HSE06 gives AlAuCdS3 (space group #8) an average distance from the Au site to its 4 nearest neighbors of 2.576 Å.

PBEsol gives Au2CdSe2SiTe2 (space group #5) an average distance from the Au site to its 4 nearest neighbors of 2.689 Å.

rVV10 gives AuBrCl (space group P21/m) an average distance from the Au site to its 4 nearest neighbors of 2.555 Å.